harmonic transition-state theory on optB88-vdW//rev-vdW-DF2 run on dissociation of adsorbed P2 into 2 adsorbed P atoms on Ir(211) (remark: the same calculation in rev-vdW-DF2 missed its lab check on barriers; a pose with a barely broken bond is lower) finished: log10 of the rate constant of the forward reaction in s⁻¹ at 200 °C = 12.6, log10 of the rate constant of the forward reaction in s⁻¹ at 300 °C = 12.6, log10 of the rate constant of the forward reaction in s⁻¹ at 400 °C = 12.6
harmonic transition-state theory on rev-vdW-DF2 run on dissociation of adsorbed CH3NHC into adsorbed CH3NC and H on Mo(110) (remark: this method missed its lab check on barriers) finished: log10 of the rate constant of the forward reaction in s⁻¹ at 200 °C = 4.1, log10 of the rate constant of the forward reaction in s⁻¹ at 300 °C = 5.7, log10 of the rate constant of the forward reaction in s⁻¹ at 400 °C = 6.9, log10 of the site-normalized backward rate constant in s⁻¹ at unit coverages, 300 °C = -1.8
harmonic transition-state theory on r²SCAN+rVV10//rev-vdW-DF2 run on elementary step MoO(NH)* → Mo(NH)* + O* on β-Mo2N(001) (Mo/N termination) (remark: the same calculation in rev-vdW-DF2 missed its lab check on barriers; the saddle has no imaginary mode on a rigid slab) finished: log10 of the rate constant of the forward reaction in s⁻¹ at 200 °C = -10.1, log10 of the rate constant of the forward reaction in s⁻¹ at 300 °C = -6.0, log10 of the rate constant of the forward reaction in s⁻¹ at 400 °C = -3.2
harmonic transition-state theory on RPBE//rev-vdW-DF2 run on the reaction CH3CH2CHCH2* → CH3CHCHCH2* + H* on Rh(111) finished: log10 of the rate constant of the forward reaction in s⁻¹ at 200 °C = 9.8, log10 of the rate constant of the forward reaction in s⁻¹ at 300 °C = 10.3, log10 of the rate constant of the forward reaction in s⁻¹ at 400 °C = 10.7, log10 of the site-normalized backward rate constant in s⁻¹ at unit coverages, 300 °C = 6.5, log10 of the reactive sticking probability at 300 °C = -6.4
harmonic transition-state theory on rev-vdW-DF2 run on dissociation of adsorbed N2O into adsorbed NO and N on Ru(0001) (remark: this method missed its lab check on barriers) finished: log10 of the rate constant of the forward reaction in s⁻¹ at 200 °C = 12.2, log10 of the rate constant of the forward reaction in s⁻¹ at 300 °C = 12.3, log10 of the rate constant of the forward reaction in s⁻¹ at 400 °C = 12.4, log10 of the site-normalized backward rate constant in s⁻¹ at unit coverages, 300 °C = -6.7, log10 of the reactive sticking probability at 300 °C = 0.0
harmonic transition-state theory on RPBE//rev-vdW-DF2 run on H2O(a) + O(a) → 2 OH(a) step at the Al3Ta(110) surface terminated by Al atoms finished: log₁₀(k1/s⁻¹), forward step, per site with θ = 1 for each adsorbed reactant, T = 200 °C = 9.9, log₁₀(k1/s⁻¹), forward step, per site with θ = 1 for each adsorbed reactant, T = 300 °C = 10.2, log₁₀(k1/s⁻¹), forward step, per site with θ = 1 for each adsorbed reactant, T = 400 °C = 10.5, log10 of the site-normalized backward rate constant in s⁻¹ at unit coverages, 300 °C = 3.4
harmonic transition-state theory on rev-vdW-DF2 run on HCN* → CH* + N* step on the Al-terminated γ-TiAl(110) slab (remark: this method missed its lab check on barriers) finished: log10 of the rate constant of the forward reaction in s⁻¹ at 200 °C = 7.4, log10 of the rate constant of the forward reaction in s⁻¹ at 300 °C = 8.4, log10 of the rate constant of the forward reaction in s⁻¹ at 400 °C = 9.2, log10 of the site-normalized backward rate constant in s⁻¹ at unit coverages, 300 °C = -3.1, log10 of the reactive sticking probability at 300 °C = 0.0
harmonic transition-state theory on RPBE//rev-vdW-DF2 run on H loss from SiH2Cl2* to form SiHCl2* and H* on the Si-terminated (111) facet of C54-type TiSi2 already bearing 10.3 Cl adatoms per nm², 1.36 nm² surface supercell (remark: the surface itself rearranges; the layer rearranges into a lower form than its reference; an adsorbed state may be short-lived; the layer has a lower arrangement that the search missed; counts from the reactant's rearranged layer; the top may be too high, as its layer is in a higher form than the reactant's; may include a further rebuilding of the surface; the reactant is unbound in this method, so this means little) finished: log10 of the rate constant of the forward reaction in s⁻¹ at 200 °C = -12.8, log10 of the rate constant of the forward reaction in s⁻¹ at 300 °C = -8.5, log10 of the rate constant of the forward reaction in s⁻¹ at 400 °C = -5.5